Simulation summary

hydroxylated (-111) surface of monoclinic HfO2 with 2.3 terminal and 2.3 bridging OH groups per nm², surface Hf atom (bonded to 6 O, and to O of the adsorbate; 1.6 Å below the adsorbate-free surface's top heavy atom) beside the adsorbed product of the step O-H* + O-Ga(OH)2* → (O)2Ga(OH)* + H2O (earlier: GaMe3 binds at O-H and loses Me as CH4, then H2O replaces the grafted group's Me with OH, releasing CH4 (twice)), areal coverage of 0.76 per square nanometer by r2SCAN ΔSCF on r2SCAN+rVV10 geometries (remark: its lab check passed, but had no case like this; the product may have lower forms; less sure for a transition metal in a compound) => core-level Hf 4f7/2 binding-energy shift (relative to the substrate's own line) 0.28 eV, initial-state part of the Hf 4f7/2 shift (relative to the substrate's own line) 0.17 eV, final-state (screening) part of the Hf 4f7/2 shift (relative to the substrate's own line) 0.11 eV